Simulation summary

r2SCAN run on RbTiO3 (C2/m) finished: B0 = 49 GPa
r2SCAN run on NdMg2Ni (Cmcm) (remark: 4f moments left out) finished: magnetization M = 0.00 μB per atom
r2SCAN run on Al2GeO5 (Pnma) finished: average volume per atom = 11.0 A^3/atom
r2SCAN run on Sc5Pd4Pt5ZnSn4(01-13) surface (P3m1) finished: surface energy γ = 1.33 J m⁻²
r2SCAN+U run on Li2MnSnO4 (P4_1) finished: magnetization M = 0.00 μB per atom
r2SCAN run on ZrMnSi (Pnma) finished: average energy of a set of vacancies = 2.72 eV
r2SCAN run on Co18Au20Ge3 (P-3) finished: ΔHf = 0.07 eV/atom
r2SCAN run on WRe2Rh3 (Pmma) finished: ΔHf = -0.20 eV/atom